First-principles data

half-Heusler TiIrAs, under 2 GPa pressure / PBEsol / V/N: 16.7 A^3/atom